First-principles data

Zn₂V₄CN (space group P3̄m1, trigonal) / DFT (r2SCAN) / log moment slope with log volume 7.10 / hydrostatic bulk modulus 170 GPa
SnRh₂Y (space group I4/mmm, tetragonal) / DFT (r2SCAN) / wavelength (dip in reflectance) 510 nm / reflectance (dip in reflectance) 43 %